formula; symmetry; functional; remark; result
Ti₅Ru₄Pd; No. 123; r2SCAN meta-GGA; metallic, and in good metals electrons carry most of the heat; "Pugh's ductility index (B/G) 2.41; longitudinal speed of sound 6.25 km/s; shear-wave speed cs 3.23 km/s; mean sound velocity vm 3.62 km/s; T_Debye 440 K; lower limit of lattice thermal conductivity 1.2 W/mK"
Zr3TlIn2; P4/mmm; r2SCAN meta-GGA; -; "interband contribution to ε2 at 0.5 eV 23; interband contribution to ε2 at 0.75 eV 17; interband contribution to ε2 at 1 eV 16; interband contribution to ε2 at 1.25 eV 20; interband contribution to ε2 at 1.5 eV 20; interband contribution to ε2 at 2 eV 17"